PBE gives Ge2RbRu2 in Fddd, orthorhombic (-2% biaxial strain in the (100) plane) an energy relative to the unstrained structure of 6.495 meV per atom and a mean biaxial stress (tension positive) of -2.293 GPa. Tersoff (force field) predicts that 4H-CSi (+1% biaxial strain in the (0001) plane) has an energy relative to the unstrained structure of 3.753 meV per atom and a mean biaxial stress (tension positive) of 5.704 GPa. MACE-MPA-0 (machine-learned potential) gives CNNbTa in Cm, monoclinic (-2.4% uniaxial strain along [010]) an energy relative to the unstrained structure of 9.219 meV per atom and a longitudinal stress in uniaxial tension (+) or compression (−) of -11.13 GPa. PET-MAD-S 1.6 (machine-learned potential) gives rock-salt NTi in Fm-3m, cubic (+1.5% uniaxial strain along [111]) an energy relative to the unstrained structure of 1.993 meV per atom and a longitudinal stress in uniaxial tension (+) or compression (−) of 4.560 GPa.